We ran rVV10 on Nb2VS6 (Cm) and found that its ΔE_mix vs. R3m NbS2 and R3m VS2 is 6.858 meV per atom and its Poisson's ratio (Voigt–Reuss–Hill average) is 0.282.